Calculated properties

Compound  Symmetry  Method  Result
InTiO3  P-31m, #162  DFT-HSE06  computed lowest direct bandgap 4.08 eV; density 4.52 g/cm3; formation energy ΔE_cp relative to the most competing phases 4 meV/atom
LuPdGa  Pnma, #62  r²SCAN, from the optical spectrum  Drude plasma frequency 4.44 eV
YCr2H6  Pmma, #51  DFT-PBEsol  net magnetic moment μ 0.00 Bohr magnetons per atom
LaCuSn  P63/mmc, #194  DFT-r2SCAN  density 7.06 g/cm3; formation energy ΔE_cp relative to the most competing phases -50 meV/atom; atomization energy per atom 4.36 eV per atom; N(E_F) 0.17 per eV per atom
Li6Pt7Al16  Fm-3m, #225  DFT-r2SCAN  solar absorptivity of a planar surface 45 %; negative of the ratio of the real to the imaginary part of the permittivity at 633 nm 0.00; reflectivity at 633 nm 34 %; luminous transmittance in daylight (10 nm film) 40 %; polarization contrast in reflectance at 633 nm 0 points; intermediate-to-maximum principal plasma frequency ratio 1
KLiZnSe2  I-4m2, #119  DFT-r2SCAN  density 3.85 g/cm3; formation energy ΔE_cp relative to the most competing phases -29 meV/atom; atomization energy per atom 3.04 eV per atom
cristobalite-type PON  I212121, #24  DFT-HSE06  computed lowest direct bandgap 7.28 eV
Pt2CdZn  Pmmm, #47  DFT-PBEsol  ρ(300 K) for 8 nm × 8 nm wire 13.3 μΩ-cm
Ba3Mg3Bi  P63/m, #176  a learned potential, which relaxed it where DFT didn't  volume from machine-learning force field relaxation without DFT refinement 37.20 Å3/atom; energy of formation from structural optimisation using only a machine-learning force field -0.347 eV per atom; ML-predicted energy above hull at the ML-relaxed geometry 128 meV/atom
YZn2  Imma  DFT-r2SCAN  density 6.17 g/cm3; formation energy ΔE_cp relative to the most competing phases -52 meV/atom; atomization energy per atom 2.81 eV per atom; N(E_F) 0.53 per eV per atom
Li3Mg4TaO8  Cm, #8  DFT-r2SCAN  net magnetic moment μ 0.00 Bohr magnetons per atom
BaAu2S2  I41/amd, #141  r²SCAN+rVV10  net magnetic moment μ 0.00 Bohr magnetons per atom